Calculated properties

the aqueous reaction CH3COOH + Si(OH)3(N(SiH3)2) → Si(OH)3(OC(O)(CH3)) + SiH3(NHSiH3), undissociated molecules at 1 mol/L in pure water, no explicit solvent | DLPNO-CCSD(T)/CBS//B3LYP-D4 plus ωB97M-V/SMD solvation (remark: checked against only a few measurements) | reaction Gibbs energy Δ<sub>r</sub>G at 25 °C -16.8 kJ/mol
aqueous-phase reaction between HF and GeF<sub>2</sub>(OH)(OSiH<sub>3</sub>) forming SiH<sub>3</sub>(OH) and GeF<sub>3</sub>(OH), un-ionized molecules at 1 M in pure water, without explicit solvation | ωB97M-V/SMD//B3LYP-D4 (remark: checked against only a few measurements; the continuum hydrates HF too weakly) | reaction Gibbs energy Δ<sub>r</sub>G at 25 °C -11.1 kJ/mol | electronic energy change of the reaction -5.5 kJ/mol
the aqueous reaction CH3C(O)OOH + SiF3(SiH2SiH3) → CH3COOH + SiF3(OSiH2SiH3), undissociated molecules at 1 mol/L in pure water, no explicit solvent | ωB97M-V/SMD//B3LYP-D4 (remark: checked against only a few measurements) | reaction Gibbs energy Δ<sub>r</sub>G at 25 °C -528.0 kJ/mol | electronic energy change of the reaction -533.5 kJ/mol
aqueous-phase reaction between S(O)<sub>2</sub>(OH)(OOH) and SiH(OH)(GeH<sub>3</sub>)<sub>2</sub> forming H<sub>2</sub>SO<sub>4</sub> and SiH(OH)(GeH<sub>3</sub>)(OGeH<sub>3</sub>), un-ionized molecules at 1 M in pure water, without explicit solvation | ωB97M-V/C-PCM//B3LYP-D4 (remark: checked against only a few measurements) | reaction Gibbs energy Δ<sub>r</sub>G at 25 °C -473.4 kJ/mol
aqueous-phase reaction between H<sub>2</sub>O and Cd(OH)(SH)(H<sub>2</sub>O)<sub>2</sub> forming H<sub>2</sub>S and Cd(OH)<sub>2</sub>(H<sub>2</sub>O)<sub>2</sub>, un-ionized molecules at 1 M in pure water, without explicit solvation | r2SCAN-D4/SMD//B3LYP-D4 (remark: checked against only a few measurements) | reaction Gibbs energy Δ<sub>r</sub>G at 25 °C 68.2 kJ/mol
aqueous-phase reaction between H<sub>2</sub>O<sub>2</sub> and SiF(OH)<sub>2</sub>(NHSiH<sub>3</sub>) forming SiH<sub>3</sub>(NH<sub>2</sub>) and SiF(OH)<sub>2</sub>(OOH), un-ionized molecules at 1 M in pure water, without explicit solvation | LC-ωPBE-D3(BJ)/SMD//B3LYP-D4 (remark: checked against only a few measurements) | reaction Gibbs energy Δ<sub>r</sub>G at 25 °C 0.9 kJ/mol
the aqueous reaction HOCl + Ge(GeH3)4 → HCl + Ge(GeH3)3(OGeH3), undissociated molecules at 1 mol/L in pure water, no explicit solvent | r2SCAN-D4/SMD//B3LYP-D4 (remark: checked against only a few measurements) | reaction Gibbs energy Δ<sub>r</sub>G at 25 °C -241.4 kJ/mol
aqueous-phase reaction between HF and Ge(OH)<sub>3</sub>(NHGeF<sub>3</sub>) forming GeF<sub>4</sub> and Ge(OH)<sub>3</sub>(NH<sub>2</sub>), un-ionized molecules at 1 M in pure water, without explicit solvation | DLPNO-CCSD(T)/CBS//B3LYP-D4 plus ωB97M-V/SMD solvation (remark: checked against only a few measurements; the continuum hydrates HF too weakly) | reaction Gibbs energy Δ<sub>r</sub>G at 25 °C 1.5 kJ/mol